DFT results

cubic Ge (Fd-3m), Al on Ge's site at the perfect screw dislocation, Burgers vector 1/2⟨110⟩, line along ⟨110⟩, core structure: glide set, reconstructed with a double period, one defect per 16.1 Å of line by r2SCAN → distance from Al to its nearest atom (at the core, charge -1) 2.46 Å, Löwdin charge of Al (at the core, charge -1) 0.18 e, distance of its best site from the core's centre (charge -1) 4.1 Å, excess Voronoi volume of its best site in the clean core (charge -1) 1.6 %